First-principles data

With HSE06 + transition-state theory with r2SCAN prefactors, we obtain for V_O defect in amorphous InGaZnO4 generated with a cooling rate of 3 K/ps (mean over samples) (remark: a learned potential made the glass; not checked against measurements) an Ea from an Arrhenius fit of the defect diffusivity over 100–400 °C, charge state +2 of 1.59 eV.